1. amorphous HfO2 with 6.7 OH per nm², reaction Hf(NMe2)4 → HfC8H24N4(H)* (in which the surface's O-H bond parts, with what it took from the surface in brackets; Hf(NMe2)4 = tetrakis(dimethylamido)hafnium) at a full inhibitor layer of FC6H4NH2 (bound by FC6H4NH2 + OH* → C6H5NF* + H2O; 3.3 per nm²), less one molecule per cell,, 1.19 nm² cell, gas at 10 Pa: transition-state theory on ωB97M-V//r2SCAN+rVV10 (remark: not checked against measurements; from a constrained structure, not a true saddle; one patch of a glass that a learned potential made; with estimated vibrations) log10 of the rate constant of the reaction from the adsorbed state in s⁻¹ (250 °C) 10.3